Computed values

crystal  space group  functional  remark  energy of mixing from InAs and GaAs in the P63mc structure [meV/atom]
InGa3As4  P3m1  r2SCAN  doubtful: the cell and its end members may not have kept one structure  26.21